DFT results

| compound | method | reaction energy of the hop [eV] |
|---|---|---|
| B hopping along Si⁰-Si²⁺-O at a Si(001)/SiO2 interface, model A (entry 34: Si-Si 2.38 Å, Si-O-Si 142°) | r2SCAN (VASP, relaxed, arrangements: 3, force limit: 0.015) | -0.400 |